MgMnMo2O8 (space group C2/m, no. 12)
functional: r²SCAN+U
formation energy: -2.22 eV/atom

ZnVO3F (space group Pmn21, no. 31)
functional: r²SCAN+rVV10
formation energy: -2.38 eV/atom

Ag2CdO4 (space group I41/amd, no. 141)
functional: r2SCAN
formation energy: -0.35 eV/atom

Mn2CoAs3 (space group R-3m, no. 166)
functional: r2SCAN
formation energy: -0.35 eV/atom

TlAlTeO6 (space group P321, no. 150)
functional: r2SCAN
formation energy: -1.63 eV/atom

W4O11 (space group P2/c)
functional: r2SCAN
formation energy: -2.20 eV/atom
measured: W4O11 (phase not stated): formation enthalpy -741 kcal/mol (298 K)

Ta6CN2 (space group P-31m, no. 162)
functional: PBEsol
formation energy: -0.92 eV/atom

Sc2PdGe6 (space group Cmce, no. 64)
functional: BEEF-vdW
formation energy: -0.40 eV/atom